First-principles data

Task: estimate the DFT-HSE06 result for ZrMoHfTaC2N2 (C2/m, No. 12) (remark: doubtful: it includes the strain energy of another functional's geometry).
Answer: heat of formation -1.0 eV atom⁻¹

Task: estimate the DFT-PBEsol result for La2CoIr5Rh4 (Immm).
Answer: heat of formation -0.3 eV atom⁻¹

Q: What does DFT-r2SCAN give for FeCo4PtNi6 (Immm, No. 71)?
A: The heat of formation is -0.1 eV atom⁻¹.

Task: estimate the DFT-r2SCAN result for Zn2ZrSn3O10 (Cm, No. 8).
Answer: heat of formation -2.1 eV atom⁻¹

Task: estimate the DFT-r2SCAN result for Sc4ZnN3 (P63/mmc, No. 194).
Answer: heat of formation -1.7 eV atom⁻¹

Task: estimate the DFT (LDA) result for AgNCO (R-3, No. 148).
Answer: heat of formation 0.2 eV atom⁻¹

Q: What does DFT-PBEsol give for TiMoVO6 (P42nm, No. 102)?
A: The heat of formation is -2.5 eV atom⁻¹.

Task: estimate the DFT-PBEsol result for Hf3Se (Cmcm, No. 63).
Answer: heat of formation -0.6 eV atom⁻¹

Task: estimate the r2SCAN+rVV10 result for Nb3Al2C (P4132, No. 213).
Answer: heat of formation -0.6 eV atom⁻¹

Task: estimate the PET-OMat-S (machine-learned potential) result for CuFeCoGe2 (Pmma, No. 51).
Answer: heat of formation -0.1 eV atom⁻¹

Q: What does DFT (LDA) give for CaAuBi2 (P4/nmm, No. 129) (remark: doubtful: it includes the strain energy of another functional's geometry)?
A: The heat of formation is -0.5 eV atom⁻¹.

Q: What does TPSS give for Ba2ScBiO2Te3 (Cm, No. 8) (remark: doubtful: it includes the strain energy of another functional's geometry)?
A: The heat of formation is -1.8 eV atom⁻¹.